{"compound": "P8O17", "space_group": "Pm", "method": "r2SCAN+rVV10", "density [g/cm³]": 2.74, "cohesive energy [eV/atom]": 5.05}
{"compound": "RbSrI3", "space_group": "R-3c", "method": "r2SCAN+rVV10", "density [g/cm³]": 3.83, "energy above competing phases [meV/atom]": 48, "cohesive energy [eV/atom]": 3.25}
{"compound": "NdSbTe", "space_group": "P4/nmm", "method": "r2SCAN+rVV10", "density [g/cm³]": 7.34, "energy above competing phases [meV/atom]": -112, "states at Fermi level [per eV per atom]": 0.18}
{"compound": "Sr10As9", "space_group": "R-3m", "method": "r2SCAN+rVV10", "density [g/cm³]": 4.30, "cohesive energy [eV/atom]": 3.71, "states at Fermi level [per eV per atom]": 0.121}
{"compound": "LiHf2VN4", "space_group": "I-4m2", "method": "PBEsol", "density [g/cm³]": 9.65, "states at Fermi level [per eV per atom]": 0.41}
{"compound": "CuBr", "space_group": "P4/nmm", "method": "r2SCAN", "density [g/cm³]": 5.23, "energy above competing phases [meV/atom]": 51, "cohesive energy [eV/atom]": 2.94, "measured": "CuBr (F-43m): cohesive energy = 2.88 eV per atom; CuBr (sphalerite, F-43m): density = 5.26 g/cm³ (shock-synthesized, metastable contracted cell)"}
{"compound": "MnRhAl2", "space_group": "P4/mmm", "method": "r2SCAN", "density [g/cm³]": 6.50, "cohesive energy [eV/atom]": 4.64, "states at Fermi level [per eV per atom]": 0.363}
{"compound": "BaIn2Ga2", "space_group": "I4/mmm", "method": "r2SCAN", "density [g/cm³]": 6.47, "energy above competing phases [meV/atom]": 1, "cohesive energy [eV/atom]": 3.01, "states at Fermi level [per eV per atom]": 0.17}
{"compound": "Ba3Sn2Te2", "space_group": "R-3m", "method": "vdW-DF3-opt2", "density [g/cm³]": 5.50, "energy above competing phases [meV/atom]": 10, "states at Fermi level [per eV per atom]": 0.04}
{"compound": "Mg4HfAl3B4", "space_group": "P3m1", "method": "r2SCAN", "density [g/cm³]": 3.77, "cohesive energy [eV/atom]": 4.31, "states at Fermi level [per eV per atom]": 0.265}
{"compound": "Cs4NaGaO4", "space_group": "I222", "method": "r2SCAN", "density [g/cm³]": 5.02, "energy above competing phases [meV/atom]": 12, "cohesive energy [eV/atom]": 3.36}
{"compound": "KBaSb", "space_group": "F-43m", "method": "r2SCAN", "density [g/cm³]": 3.53, "energy above competing phases [meV/atom]": 40, "cohesive energy [eV/atom]": 2.79}
{"compound": "YbCu", "space_group": "Cmcm", "method": "r2SCAN", "density [g/cm³]": 9.13, "energy above competing phases [meV/atom]": -26, "cohesive energy [eV/atom]": 3.18, "states at Fermi level [per eV per atom]": 0.86}
{"compound": "V4AuAlC2", "space_group": "P-6m2", "method": "r2SCAN", "density [g/cm³]": 7.74, "cohesive energy [eV/atom]": 5.63, "states at Fermi level [per eV per atom]": 0.48}
{"compound": "GeF2", "space_group": "P212121", "method": "rev-vdW-DF2", "density [g/cm³]": 3.78, "energy above competing phases [meV/atom]": -19, "measured": "density = 3.64 g/cm³ (orthorhombic, 298 K)"}
{"compound": "Cs14Zr7AsF39", "space_group": "P3", "method": "PBE0", "density [g/cm³]": 4.17}